First-principles data

[Ag(C3H4N2)(H2O)2]⁺ cation in water, trigonal planar, singlet, ligand bound by 1 ring N, protonated at ring N; ligand, in any protonation state: pyrazole by B3LYP-D4/C-PCM with 12 explicit outer waters => mean silver–ring nitrogen bond length 2.162 Å, mean bond length ⟨Ag–O_w⟩ 2.380 Å, number of solute–H···OH₂ hydrogen bonds to the outer waters 5, no. of H-bonds accepted from outer H₂O 2
[Ag(C3H4N2)(OH)](aq), linear, singlet, ligand bound by 1 ring N, protonated at ring N; ligand, in any protonation state: pyrazole by B3LYP-D4/C-PCM with 12 explicit outer waters => mean silver–ring nitrogen bond length 2.096 Å, Ag–O(H) bond length (avg.) 2.086 Å, number of solute–H···OH₂ hydrogen bonds to the outer waters 1, no. of H-bonds accepted from outer H₂O 2